alpha-LiBi
functional: DFT-PBE
average electron speed at the Fermi level: 13.29 10⁵ m/s

hcp Sn
functional: WC
remark: doubtful
average electron speed at the Fermi level: 12.18 10⁵ m/s

cubic Ga$_{3}$Li (Pm$\bar{3}$m), biaxially strained by -2.4% in the (111) plane, cell otherwise fixed
functional: DFT-PBE
remark: doubtful
average electron speed at the Fermi level: 12.09 10⁵ m/s

orthorhombic SrPd (Cmcm)
functional: DFT-PBE
average electron speed at the Fermi level: 3.537 10⁵ m/s

ZnSiSb2 (P4/mmm), on the lattice of ZnSiBi2
functional: vdW-DF
remark: doubtful
average electron speed at the Fermi level: 8.592 10⁵ m/s

orthorhombic PtNiS$_{2}$ (Pmmm), under biaxial strain of -1.5% in the (001) plane
functional: DFT-PBE
remark: doubtful
average electron speed at the Fermi level: 2.671 10⁵ m/s

B2 RhAl (Pm$\bar{3}$m)
functional: DFT-PBE
remark: doubtful
average electron speed at the Fermi level: 5.001 10⁵ m/s

tetragonal CuGeO$_{2}$ (P4mm), pressure: 1 GPa
functional: rev-vdW-DF2
remark: doubtful: two programs disagree under rev-vdW-DF2
average electron speed at the Fermi level: 4.140 10⁵ m/s

NiCoAl2 (R3m)
functional: DFT-r2SCAN
average electron speed at the Fermi level: 3.007 10⁵ m/s
spin polarization ratio near the Fermi energy: -45.13 %
maximum local spin moment: 1.698 Bohr magnetons

tetragonal CoNiCuAl (P4mm)
functional: DFT-PBE
remark: doubtful
average electron speed at the Fermi level: 2.529 10⁵ m/s

Heusler MnFe$_{2}$Al
functional: DFT (LDA)
remark: not the ground state
average electron speed at the Fermi level: 1.108 10⁵ m/s
maximum local spin moment: 1.969 Bohr magnetons

cubic EuTe (Fm$\bar{3}$m)
functional: DFT-PBEsol
average electron speed at the Fermi level: 1.557 10⁵ m/s
maximum local spin moment: 6.597 Bohr magnetons
experiment: ordered moment = 6.94 μB (NaCl type, for Eu, extrapolated to 0 K)

hcp Co, under biaxial strain of +2.4% in the (0001) plane
functional: DFT (LDA)
remark: doubtful
average electron speed at the Fermi level: 3.270 10⁵ m/s

trigonal NbAlN$_{2}$ (P$\bar{3}$m1), under biaxial strain of -2.4% in the (0001) plane
functional: DFT-PBEsol
remark: doubtful
average electron speed at the Fermi level: 4.518 10⁵ m/s

orthorhombic Ti$_{2}$SeS (Pmm2)
functional: DFT-PBEsol
average electron speed at the Fermi level: 2.289 10⁵ m/s

orthorhombic ZnPbPSb (Pmm2)
functional: revPBE
average electron speed at the Fermi level: 4.255 10⁵ m/s